DFT results

r2SCAN+rVV10 gives cubic Ir (100) on top of half-Heusler NbFeSb (100) (remark: this method failed a lab check: work of separation) an ideal work of separation (W_sep) of 4.92 J m⁻².